DFT results

## methylated amorphous SiO2 with 2.8 Si-CH3/nm² and 1.4 OH/nm² (model of SiOCH), reaction O-H* + Ir(MeCp)(chd) → O-Ir(chd)* + MeCpH (Ir(MeCp)(chd) = (1,3-cyclohexadiene)(methylcyclopentadienyl)iridium), 1.45 nm² supercell, gas pressure 10 Pa
transition-state theory on r2SCAN+rVV10 results
remark: not checked against measurements; one patch of a glass that a learned potential made; the slab may have a lower form
Arrhenius activation energy of desorption of the gaseous product (250 °C): 1.25 eV
log10 of the prefactor of desorption of the gaseous product in s⁻¹ (250 °C): 18.3
log10 of the rate constant of desorption of the gaseous product in s⁻¹ (250 °C): 6.3

## amorphous HfO2 with 6.7 OH per nm², reaction C4H11O3Si* + H2O → Si(nBu)(OH)3 + OH* at a full inhibitor layer of butyltrihydroxysilane (bound by Si(nBu)(OH)3 + OH* → SiC4H11O3* + H2O; 4.2 per nm²), 1.19 nm² cell, gas at 10 Pa
transition-state theory on optB88-vdW//r2SCAN+rVV10 results
remark: r2SCAN+rVV10 missed its lab check on layers' densities and losses; one patch of a glass that a learned potential made; the reference surface relaxed to a lower form
Arrhenius activation energy of desorption of the gaseous product (250 °C): 1.44 eV
log10 of the rate constant of desorption of the gaseous product in s⁻¹ (250 °C): 7.2